Calculated properties

With DFT-PBEsol, we obtain for SnGe$_2$SiTe$_8$ (space group P$\bar{4}$) a volume per atom of 33 Å³/atom. Calculations on the hafnium selenide HfSe$_3$ (space group P2$_1$/m) with optB88-vdW yield a volume per atom of 24 Å³/atom. Calculations on InAl$_3$As$_2$P$_2$ (space group P3m1) with DFT-PBEsol yield a lowest optical-branch frequency at the BZ center (negative for an imaginary mode) of 49.72 cm⁻¹. With HSE06+D3(BJ), we obtain for GeTe2 (space group P21/c) (at 1.5 GPa) a volume per atom of 28 Å³/atom.